MoSe2Te6W3, 2D slab | PBEsol | E_form: -0.20 eV per atom
rock salt hafnium(III) nitride | LDA (remark: doubtful: it includes the strain energy of another functional's geometry) | E_form: -2.19 eV per atom; vs measured: formation enthalpy = -369.4 kJ/mol (NaCl type)